Mg$_4$SnSiO$_8$ [P3m1, #156], under uniaxial strain of +1% in the [1$\bar{1}$00] direction by r²SCAN -> average transverse strain -0.342 %
Cd$_3$ZnSSe$_3$ [P3m1, #156], under uniaxial strain of +0.75% in the [1$\bar{1}$00] direction by HSE -> average transverse strain -0.255 %
Ni$_3$In$_2$Se$_2$ shandite, under uniaxial strain of +0.5% in the [1$\bar{1}$00] direction by GGA-PBEsol -> average transverse strain -0.164 %
MgZn$_5$Se$_2$Te$_4$ [P3m1, #156], under uniaxial strain of +2.25% in the [1$\bar{1}$00] direction by HSE -> average transverse strain -0.625 %
Ga$_2$AlB$_2$P$_5$ [R3m, #160], under uniaxial strain of -2% in the [0001] direction by r²SCAN -> average transverse strain 0.416 %
Cs$_2$LiVI$_6$ [P$\bar{3}$m1, #164], under uniaxial strain of +3% in the [0001] direction by r²SCAN -> average transverse strain -0.235 %
U$_2$RuGa$_8$ [P4/mmm, #123], under uniaxial strain of +0.8% in the [001] direction by GGA-PBEsol (remark: not the ground state) -> average transverse strain -0.262 %
Cr$_8$Al [I4/mmm, #139], under uniaxial strain of -0.5% in the [001] direction by r²SCAN -> average transverse strain 0.111 %
RuCo$_6$Ag$_3$ [P3m1, #156], under uniaxial strain of +3.6% in the [1$\bar{1}$00] direction by GGA-PBEsol -> average transverse strain -1.035 %
CsCuCoS$_2$ [I$\bar{4}$m2, #119], under uniaxial strain of +4.5% in the [001] direction by GGA-PBEsol -> average transverse strain -0.971 %
NbMoIr$_6$ [P$\bar{6}$m2, #187], under uniaxial strain of +1.6% in the [1$\bar{1}$00] direction by r²SCAN -> average transverse strain -0.363 %
VTi$_2$Si$_3$C$_6$ [P3m1, #156], under uniaxial strain of -1% in the [11$\bar{2}$0] direction by r²SCAN -> average transverse strain 0.236 %